formula	symmetry	method	DOS(E_F) [per eV per atom]
monoclinic PtCu₆Au₃	P2₁/m, no. 11	r²SCAN	0.29
rhombohedral La₂YCu₉	R3̄m, no. 166	r²SCAN	0.60
monoclinic Cu₅Au₄Zn₂	P2/m, no. 10	r²SCAN	0.28
trigonal AuTeSe	P3m1, no. 156	r²SCAN+rVV10	0.42
Y2Pt3CuSi4	P-4m2	r²SCAN	0.34
Pd6Au3Al	P21/m	r²SCAN	0.49
tetragonal Zr₂NbSi₂	P4/mbm, no. 127	r²SCAN	0.36
tetragonal BaPdGeSi₂	I4mm, no. 107	r²SCAN	0.33
monoclinic Zr₂CoCuZn	P2₁/m, no. 11	r²SCAN	0.70
orthorhombic Ca₃Zn₄Si₄	Immm, no. 71	r²SCAN	0.24
Y2RhPt3Ga4	P-4m2	r²SCAN	0.61
rhombohedral tantalum disulphide	R3̄m, no. 166	r²SCAN+rVV10	0.48